First-principles data

With r2SCAN, we obtain for BeCd2MgSe4 (Pm) a min. optical phonon freq. at Γ (imag. as negative) of 31.75 1/cm, an average electronic part of the relative permittivity of 5.592 and a directionally averaged long-wavelength refractive index of 2.365.
With HSE06, we obtain for Pd2CsH (Fd-3m) a theoretical band gap of 1.74 eV.